Calculated properties

Compound  Space group  Case  Method  Result
orthorhombic ZnGa2SiN4  Pmn2_1, no. 31  substitutional carbon impurity at the nitrogen site (C_N)  the study of a defect in DD-RSH-CAM (with r2SCAN's lattice and size correction)  defect's donor level by DD-RSH-CAM, below the conduction-band bottom 3.61 eV; defect's acceptor level by DD-RSH-CAM, above the valence-band top 2.09 eV; defect's deepest level by DD-RSH-CAM, from the nearer band edge 2.09 eV
KInTe2  I4/mcm  Te vacancy  the study of a defect in DD-RSH-CAM (with r2SCAN+rVV10's lattice and size correction)  defect's donor level by DD-RSH-CAM, below the conduction-band bottom 1.16 eV; defect's acceptor level by DD-RSH-CAM, above the valence-band top 1.93 eV; distance of the anion vacancy's deepest level from a band edge, by DD-RSH-CAM 0.97 eV
orthorhombic ordered Ge0.0625Si0.9375C  Pmm2, no. 25  carbon vacancy (V_C)  the study of a defect in DD-RSH-CAM (with r2SCAN+rVV10's lattice and size correction)  defect's donor level by DD-RSH-CAM, below the conduction-band bottom 0.65 eV; distance of the C vacancy's deepest level from a band edge, by DD-RSH-CAM 0.75 eV
orthorhombic Zn2TiSnN4  Pmn2_1, no. 31  nitrogen vacancy (V_N)  the study of a defect in DD-RSH-CAM (on r2SCAN's structures)  defect's donor level by DD-RSH-CAM, below the conduction-band bottom 0.66 eV; defect's acceptor level by DD-RSH-CAM, above the valence-band top 3.19 eV; distance of the anion vacancy's deepest level from a band edge, by DD-RSH-CAM 0.66 eV